Computed values

* HCHO* on Ru(0001): detailed balance with unit sticking on r2SCAN+rVV10//rev-vdW-DF2 (remark: the same calculation in rev-vdW-DF2 missed its lab check on binding energies) log10 of the desorption rate constant in s⁻¹ (200 °C) 0.8, log10 of the desorption rate constant in s⁻¹ (300 °C) 3.6, log10 of the desorption rate constant in s⁻¹ (400 °C) 5.6
* O vacancy with one H inside, in amorphous GaZnO (cation ratio Ga:Zn = 1:5), site average: DD-PBE0 (remark: a learned potential made the glass; not checked against measurements) lowest single-hop barrier (charge +1, from H on metal to a hydroxyl) 1.43 eV, lowest single-hop barrier (charge +1, H moves among the metals) 1.53 eV
* 4-atom Ni cluster on clean beta-phase Si3N4(0001), most favorable adsorption geometry found, cluster unreacted with the surface: rev-vdW-DF2 (remark: the same calculation in r2SCAN+rVV10 missed its lab check; the surface is metastable, as it has a lower form) binding energy per atom against isolated adatoms (positive if bound) 0.05 eV, energy to detach one atom as an isolated adatom 0.06 eV, energy per atom relative to the bulk metal 0.29 eV, energy to split into adsorbed clusters of 2 and 2 atoms 0.05 eV
* Si nitride Si-N scission by HF (Si(NH2)2(OH)-NH2 cluster, aqueous phase), 3 additional explicit water molecules, 1 M etchant, associative pathway, not the lowest path found: ωB97M-V/SMD//B3LYP-D4 (remark: this method missed its lab check; ωB97M-V's Si-N barriers are far below those from measured etch rates) Gibbs energy barrier at 25 °C (largest rise from the reactants or any minimum reached first) 20.0 kJ/mol
* a shorted capacitor of polar (Pca21) ZrO2 (001) between V-ended VN(111) electrodes, 8 cation planes thick, rock-salt VN strained to fit the film, abrupt single-domain model, polarization counted from cubic fluorite: r2SCAN+rVV10 (remark: this method missed its lab check; the electrode is strained by up to 5.0%; includes any change in the interface's bonding) change in the electron barrier on polarization switching (pointing away from the electrode minus toward it) -0.20 eV, change in the electron barrier on polarization switching (pointing away from the electrode minus toward it, scaled to a thick film) -0.18 eV, effective screening length -0.015 Å
* the aqueous cleavage of the Ge-Si bond of GeH(GeH3)(SiH3)-SiH3 (a cluster model of SiGe) by HF2⁻, 3 further explicit waters, etchant at 1 mol/L, direct path with no adduct: LC-ωPBE-D3(BJ)/SMD//B3LYP-D4 (remark: this method missed its lab check; ωB97M-V's barriers for Ge and SiGe are far above those from measured etch rates) Gibbs energy barrier at 25 °C (largest rise from the reactants or any minimum reached first) 183.3 kJ/mol, log10 of the Eyring rate per bond in s⁻¹ (25 °C, 1 mol/L of etchant) -19.3
* transition state of the gas-phase reaction Ru(C2H5)Cp(CO) + SiH3OH → RuH(OSiH3)(C2H5)Cp(CO), singlet path; second reactant: a molecular model of a lone silanol, in its smallest model; surface modeled: silica: ωB97X-D3(BJ) H-O distance (breaking bond) 1.43 Å, H-O Mayer bond order (breaking bond) 0.23, Ru-H distance (forming bond) 1.60 Å, Ru-H Mayer bond order (forming bond) 0.62, Ru-O distance (forming bond) 2.14 Å, Ru-O Mayer bond order (forming bond) 0.47
* (100) silicon with a 2×1 dimer reconstruction and every dimer atom singly F-terminated, etch step (*Ge)(*Si)(*SiF)SiF + HF(g) → (*Si)(*SiF)SiF2 + *GeH (HF breaking the Si-Ge back bond; Ge in place of one of the site's Si neighbours), cell area 1.18 nm²: HSE06-D3(BJ)//r2SCAN+rVV10 with a ωB97M-V cluster correction (remark: not checked against measurements) adsorption energy before reaction (negative if bound) -0.33 eV, reaction energy (from the separated reactants to the product) -0.57 eV
* ZrO2:Sc (Pca2₁, 6.25% cation-site substitution, 1.56% of O sites vacant for charge balance), (111) film, εxx = εyy = +1%, single SQS cell (Zr30Sc2O63), lowest unconstrained switching pathway found, 32 f.u. switched: HSE06 on r2SCAN+rVV10 geometries computed band gap (at the transition state) 5.40 eV
* a-SiCN:H (21 at.% H, Si46N32C26H28), one He atom, lowest-energy solute site in one amorphous cell, centred 2.52 Å from the nearest atom of the solute-free host, minimum solute–host separation r(He–H) = 2.52 Å: r2SCAN on r2SCAN+rVV10 geometries (remark: not checked against measurements; the glass is a bond-switching model) solution energy (from the free gas, negative if bound) 0.02 eV
* gallium zinc oxide (amorphous, 5 Ga per 1 Zn), Ga atom (bonded to 5 O; 2.75 Å from the defect) at an O vacancy holding one H (charge -1; as H on metal; the missing O was bonded to 3 Ga; nearest metals Ga at 1.5 Å, Ga at 1.7 Å, Ga at 2.1 Å, Ga at 3.2 Å and Ga at 3.4 Å): HSE06 on r2SCAN geometries (remark: such values missed their lab check; a learned potential made the glass; metals trap two of the electrons, and in HSE06 such forms are almost never as stable as charge +1) quadrupole coupling C_Q of ⁷¹Ga 19.5 MHz
* La-substituted wurtzite Al0.83Sc0.17N (4.17% cation-site substitution), zero stress, one Al38Sc8La2N48 special quasirandom structure (SQS): HSE06 longitudinal sound speed along c at open circuit 9.34 km/s
* free-standing 2H-WSe2 monolayer with Ru at the W site: HSE06 (remark: a hybrid suits the metal reservoir poorly; a lower bound, as the guest's own compounds aren't counted; not checked against measurements) formation energy when neutral (W-rich, with Ru from hcp Ru) 1.83 eV, formation energy when neutral (Se-rich, with Ru from hcp Ru) -0.11 eV
* ZnInGaO4 (space group R3m), Be-for-Zn substitution: r2SCAN distance from the Be atom to its nearest neighbour, O (charge +3) 1.61 Å, displacement of the Be atom from the lattice site (charge +3) 0.68 Å, distance from the Be atom to its nearest neighbour, O (charge 0) 1.72 Å, displacement of the Be atom from the lattice site (charge 0) 0.05 Å
* the aqueous cleavage of the Si-O bond of Si(OH)2F-OSi(OH)3 (a cluster model of SiO2) by H2PO4⁻, 3 further explicit waters, etchant at 1 mol/L, associative path: LC-ωPBE-D3(BJ)/SMD//B3LYP-D4 (remark: this method missed its lab check; the change with temperature is unreliable) log10 of the Eyring rate per bond in s⁻¹ (80 °C, 1 mol/L of etchant) 5.6, log10 of the Eyring rate per bond in s⁻¹ (160 °C, 1 mol/L of etchant) 5.6
* the gas-phase dissociative ionization e⁻ + Me2O → CH2OMe⁺ + H + 2 e⁻, parent molecule: dimethyl ether: CCSD(T)//ωB97X-D3(BJ) thermochemical threshold energy at 0 K 11.02 eV
* bare NiSi(010), in the setting Pnma, whose b is the shortest axis, F atom (bonded to Si of the surface; one of 2 alike) of reacted octafluorocyclobutane (split into C4F6 (with no bond to the surface) and 2 × F (on Si)), coverage 0.89 per nm²: PBEsol ΔSCF on r2SCAN+rVV10 geometries (remark: not checked against measurements; the thin slab distorts; the surface is metastable, as it has a lower form; other products may be lower) core-level F 1s binding-energy shift (relative to F bonded to C in gaseous C4F8, after adding the adsorbate-free surface's work function) -4.93 eV
* initial complex of ScBr3 with Si2H6 on the gas-phase ligand-exchange pathway to ScHBr2 + SiH3SiH2Br, S = 0: ωB97M-V//ωB97X-D3(BJ) (remark: not checked against measurements) enthalpy at 298 K relative to the separated reactants -47.2 kJ/mol
* zinc blende ZnO with In on 4.17% of the cation sites and compensating vacancies on 2.08% of the cation sites, stress-free, one quasi-random Zn45In2O48 cell: r2SCAN+rVV10 effective coordination number of Zn 4.0, mean bond length of Zn 1.965 Å, effective coordination number of In 3.9, mean bond length of In 2.056 Å, effective coordination number of O 3.9, mean bond length of O 1.969 Å
* monoclinic HfO2 (space group P2_1/c), H-Sr pair (H_{i}–Sr_{Hf}), spin magnetic moments of 1 and 0 μB in charge states +2 and +1, respectively, metastable in charge state +1: DD-r2SCAN (remark: the host itself traps this carrier about as well) transition level above valence band (+2/+1) 0.86 eV, transition level below conduction band (+2/+1) 5.72 eV
* gas-phase dissociation CoCp(CNMe) → Co(CNMe) + Cp, CNMe: methyl isocyanide: r2SCAN-D4//ωB97X-D3(BJ) (remark: not checked against measurements) bond dissociation energy at 0 K 3.86 eV
* an isolated pair of neutral Cu and Cd atoms, lowest electronic state found, the interaction energy over the bare nuclei's repulsion: scalar-relativistic r2SCAN (remark: not checked against measurements) screening function (1.3 Å apart) 0.00258, screening function (1.4 Å apart) 0.00175, screening function (1.5 Å apart) 0.00117, screening function (1.6 Å apart) 0.000760, screening function (1.8 Å apart) 0.000279, screening function (2 Å apart) 4.82e-05
* amorphous Al2O3 with 7.2 OH per nm², surface Al atom (bonded to 5 O, and to O of the adsorbate; 1.9 Å below the adsorbate-free surface's top heavy atom) beside intact adsorbed tBuCOOH, coverage 0.90 per nm²: HSE06 ΔSCF on r2SCAN+rVV10 geometries (remark: one small patch, and a learned potential made the glass; the surface is metastable, as it has a lower form; its calibration, in a metal, may not carry over) core-level Al 2p3/2 binding energy (from the vacuum level of the adsorbate-free surface, calibrated to one measured line) 79.99 eV
* gaseous BHF2, name: difluoroborane: binary-encounter-Bethe (BEB) theory on Hartree-Fock orbitals with an ωB97M-V threshold (remark: not checked against measurements) total electron-impact ionization cross section at 15 eV 0.0369 Å², total electron-impact ionization cross section at 20 eV 0.350 Å², total electron-impact ionization cross section at 30 eV 1.51 Å², total electron-impact ionization cross section at 50 eV 2.83 Å², total electron-impact ionization cross section at 70 eV 3.41 Å², total electron-impact ionization cross section at 100 eV 3.67 Å²